Simulation summary

ωB97M-V/SMD//B3LYP-D4 predicts that the second transition state in the aqueous cleavage of the Ge-Ge bond of GeH(GeH3)(OH)-GeH3 (a cluster model of germanium) by OH⁻ with N(CH3)4⁺ (3 further explicit waters, etchant at 1 mol/L, its parts already together, associative path; at this point: Ge-Ge breaks) (remark: the vibrations don't confirm a saddle) has a Wiberg index of the scissile Ge–Ge bond to the leaving group of 0.09, an IAO atomic charge at the Ge centre of 1.01 e and a q_IAO(leaving Ge) of -0.41 e.
detailed balance with unit sticking on rev-vdW-DF2 predicts that HCN on Al-terminated Ni2Al3(10-11) (remark: this method missed its lab check on binding energies) has a log10 k_des(200 °C) in s⁻¹ of -8.6, a log10 k_des(300 °C) in s⁻¹ of -4.1 and a log10 k_des(400 °C) in s⁻¹ of -0.9.
r2SCAN predicts that an O atom (bonded to 4 In at 2.10 to 2.27 Å) in amorphous In-Zn oxide (In:Zn = 2:1) (defect-free, quenched sample 6) (remark: such values missed their lab check; a learned potential made the glass) has an electric quadrupole coupling constant C_Q of the O-17 nucleus of -1.94 MHz and an EFG asymmetry parameter η of 0.83.
TASK gives a polar-face SiO2/4H-SiC structure with one Si atom near the interface replaced by C (in the 4H-SiC, 1.4 Å away from interface 2 with SiO2, C face (000-1)) (remark: one site in one model; one charge is only metastable; the same calculation in HSE06 missed its lab check) a +1/0 trap level above the valence band edge of 4H-SiC of -0.32 eV and a 0/-1 trap level above the valence band edge of 4H-SiC of 3.20 eV.
PBEsol ΔSCF on HSE06 geometries predicts that a Ga atom (bonded to 4 O at 1.82 to 1.90 Å; 3.8 Å from the defect's centre; 2.8 Å into the amorphous InGaZnO4 from the interface) at interstitial O (charge 0; 6.2 Å into the amorphous InGaZnO4 from the interface) in a stack of amorphous SiO2 on an amorphous InGaZnO4 substrate (remark: atoms' shifts narrowly missed their lab check; one small model of the interface; includes a wider rearrangement of the stack; atoms move off their sites) has a Ga 2p chemical shift from the average binding energy in the bulk-like region of the amorphous InGaZnO4 in the absence of the defect of -0.03 eV, a Ga 2p core-level shift in the initial-state approximation, relative to the average for atoms inside the amorphous InGaZnO4 in the absence of the defect of -0.05 eV and a Ga 2p final-state shift, referenced to the mean peak position in the interior of the pristine amorphous InGaZnO4 of 0.02 eV.
ωB97X-D3(BJ) predicts that the reactant complex of the gas-phase protolysis MoH2Cp2 + H2O2 → MoH(OOH)Cp2 + H2 (singlet spin state) has a Mo–H distance (bond broken in the reaction) of 1.68 angstrom, a Mayer bond order of the reaction's scissile Mo–H bond of 0.83, a H–O distance (bond broken in the reaction) of 0.99 angstrom, a Mayer bond order of the reaction's scissile H–O bond of 0.91, a r(Mo–O) for the bond made in the reaction of 3.61 angstrom and a Mo–O Mayer BO (bond made in the reaction) of 0.00.
r2SCAN predicts that a free-standing [111] nanowire (d = 0.58 nm) of ScAl (No. 221) (modeled as a periodic Al4Sc4 cell of 8 atoms) (remark: not checked against measurements; partly reconstructed from the ideal cut; magnetic here, unlike the bulk, perhaps spuriously) has a per-atom excess energy E_exc vs. bulk (0 K) of 1.209 eV atom⁻¹ and an excess energy per unit nominal surface area at 0 K of 1.46 J/m².
PBEsol ΔSCF on r²SCAN+rVV10 geometries gives a C atom (bonded to H and 2 C; one of 2 alike) of intact adsorbed aniline on bare 4H-SiC(11-20) (coverage 0.93 per nm²) a binding energy Eb of the carbon 1s level with respect to the vacuum level of the surface without adsorbates (calibrated to one measured line) of 289.80 eV and a C 1s BE shift from the substrate signal of 1.70 eV.
r²SCAN ΔSCF on r²SCAN+rVV10 geometries gives a Cl atom (in Cl4H5HfN3Ta; bonded to Ta; Cl-Ta 2.42 Å; one of 3 alike) of the adsorbed product of the step Hf-N-H* + TaCl5 → Hf-N-TaCl4* + HCl (earlier: HfCl4 binds at N-H and loses Cl as HCl, then NH3 replaces the grafted group's Cl with NH2, releasing HCl (three times)) on NH2/NH-terminated β-Si3N4(0001) with 6.0 NH2 nm⁻² and 6.0 NH nm⁻² (adsorbed at a surface density of 0.67 × 10¹⁴ per cm²) (remark: not checked against measurements; the product may have lower forms) a Cl 2p3/2 CLS relative to gas-phase TaCl5 (Cl bonded to Ta, averaged over 5 atoms) of -4.00 eV, a Cl 2p3/2 CLS, initial-state component, relative to Cl bonded to Ta in TaCl5(g), 5-atom mean of -3.15 eV and a chlorine 2p3/2 shift, final-state (screening) part, relative to Cl bonded to Ta in gaseous TaCl5, averaged over 5 such atoms of -0.85 eV.
HSE06 gives the (Y_La–V_O) defect complex in A-type La2O3 (charge +1, spin 1/2, on the O site with 6 La at a mean 2.73 Å, about Cs symmetry, nucleus: La with 7 O at 2.35 to 2.78 Å, 6.14 Å from the atom with the most spin, mean of 2 alike) an integrated spin magnetization in the atom's Voronoi volume of 0.001 electrons.
r²SCAN+rVV10 gives (001)-oriented tetragonal P4mm BaTiO3 sandwiched between SrO-terminated SrRuO3(001) (bottom) and Pd(001) (top), with the electrodes shorted (17 cation planes terminated by TiO2, cubic perovskite SrRuO3 and fcc Pd electrodes strained to the film, abrupt, single domain, P pointing away from the top electrode after spontaneous back-switching from the opposite direction) (remark: not checked against measurements; a band edge is near the Fermi level in r2SCAN+rVV10, so carriers may spill into the film) a normal component of the zero-field polarisation for the structure at the film's mid-thickness of 30.9 μC/cm².
HSE06 on r²SCAN geometries predicts that a Zn atom (bonded to 4 O; 3.02 Å from the defect) at interstitial H (charge +1; as a hydroxyl; nearest metals Ga at 2.4 Å, Zn at 2.4 Å, Zn at 2.5 Å, Zn at 2.9 Å and Zn at 3.0 Å) in amorphous gallium zinc oxide with an atomic Ga:Zn ratio of 1:2 (remark: such values missed their lab check; a learned potential made the glass; includes a lasting rearrangement of the glass) has a ⁶⁷Zn quadrupole coupling C_Q (eQV_zz/h) of 30.0 MHz.